formula & system & theory & remark & result \\
\hline
thermal ALD of Mo on Mo(110) from MoOCl3, then CH3CH2OH & doses: 10 Pa for 2 s then 100 Pa for 10 s, with 5 s purges & a mean-field microkinetic model on optB88-vdW//rev-vdW-DF2 (worse than guessing on published processes) & this model missed its lab check; saturation is unsure, as dense layers rebuild the surface; no growth of Mo; that may be false, as this functional puts deposition too far uphill; the outcome rests on a by-product's vapour pressure, which is very unsure & net GPC (Mo, 100 °C) 0.00 atoms/nm² \\
Mo(CO)6/SiCl4/H2 thermal ALD of MoSi2 (dosed in that order) on Si-terminated t-MoSi2(112) (t = tetragonal) & doses: 10 Pa for 2 s then 100 Pa for 10 s then 100 Pa for 10 s, with 5 s purges & a mean-field microkinetic model on optB88-vdW//rev-vdW-DF2 (worse than guessing on published processes) & this model missed its lab check; the model has no sink for the precursor's carbon, so any that stays limits growth; no growth of MoSi2; that may be false, as this functional puts deposition too far uphill & net GPC (Mo, 100 °C) 0.00 atoms/nm²; net GPC (Si, 100 °C) 0.00 atoms/nm²; net GPC (Mo, 200 °C) 0.00 atoms/nm²; net GPC (Si, 200 °C) 0.00 atoms/nm² \\